Simulation summary

reaction MoO2I2(g) + e⁻ → MoOI2⁺(g) + O(g) + 2e⁻ by PBE0-D3(BJ)//ωB97X-D3(BJ) (remark: not checked against measurements) -> thermochemical reaction threshold ΔE(0 K) 14.40 eV